We ran r2SCAN meta-GGA on Ac1 Cs2 S4 Y1 in R-3m (window: 200 300) and found that its ν of the strongest IR band within 200–300 cm⁻¹ is 220 1/cm, its integrated intensity of the strongest infrared band in the 200–300 cm⁻¹ region is 514 km/mol per formula unit, its summed intensity of all IR-active modes within 200–300 cm⁻¹ per unit volume is 2.00 km/mol per Å³, its strength of the most intense infrared absorption line from 200 to 300 cm⁻¹, normalised to the whole-spectrum total is 17 % and its maximum zone-center phonon frequency without the nonanalytic correction is 277 1/cm.